Calculated properties

Crystal  Space group  System  Theory  Remark  Transition level above valence band (+2/0) [eV]  Transition level below conduction band (+2/0) [eV]
ScAl7N8  Cm  P_Sc, ordered phase of the alloy  HSE  the host's gap may be too narrow  4.26  1.12